Simulation summary

DFT (LDA) predicts that CoIrMnSn (F-43m, cubic) has an electronic density of states near the Fermi level (within about 0.2 eV) of 0.299 states/eV per atom, a ⟨v_F⟩ of 5.577 10⁵ m/s, a spin polarisation in the vicinity of the Fermi level of 74.44 % and a maximum local spin moment of 3.462 μ_B.